First-principles data

formula	space group	functional	ρ(300 K) for 8 nm × 8 nm wire from r2SCAN [μΩ-cm]
tetragonal Hf2 Si1	#140	r²SCAN	21.6
tetragonal Al2 Be1 Ca1 Si1	#107	r²SCAN	40.4
cubic Be2 Ni1 Rh1	#225	r²SCAN	15.6
antiperovskite La3AlN	Pm-3m	r²SCAN	59.1